| crystal | system | functional | remark | result |
|---|---|---|---|---|
| reaction Ru(C2H4)Cp(CO)2* → RuCp(CO)2* + C2H4* on Ru(0001) | - | r2SCAN+rVV10//rev-vdW-DF2 | the same calculation in rev-vdW-DF2 missed its lab check; a ligand is bound by another atom than usual; an adsorbate's ring lies on the surface, and has nearly left its metal; the path may rise further; only an estimate, as no saddle converged | E_a from the adsorbed reactant 0.53 eV |
| the reaction SiH(CH3)3* → Si(CH3)3* + H* on Mo(110) precovered with 2.3 (Cp) per nm² | 1.75 nm² cell | optB88-vdW//rev-vdW-DF2 | the same calculation in rev-vdW-DF2 missed its lab check on clean surfaces' barriers; an adsorbed state may be short-lived | E_a from the adsorbed reactant 0.12 eV |
| cleavage of N2H4* to 2 NH2* on Rh(111) at 1.9 EtCp nm⁻² precoverage | simulation cell of 1.57 nm² in the surface plane | r2SCAN+rVV10//rev-vdW-DF2 | the same calculation in rev-vdW-DF2 missed its lab check on clean surfaces' barriers; the slab's lower magnetic state isn't used | E_a from the adsorbed reactant 0.44 eV; activation barrier for the back reaction starting from separately adsorbed products 1.90 eV |
| the reaction AlCl3* → AlCl2* + Cl* on Al/Cu-terminated θ-CuAl2(101) | - | rev-vdW-DF2 | this method missed its lab check | E_a from the adsorbed reactant 0.07 eV; transition-state energy referenced to the vapour-phase reactant -1.49 eV |